First-principles data

With HSE06, as a correction to r2SCAN+rVV10, we obtain for MgLa$_2$SiN$_4$(001) (P2$_1$/m) an ionisation energy by HSE06 at the most stable face of 3.16 eV and an electron affinity by HSE06 of 1.33 eV.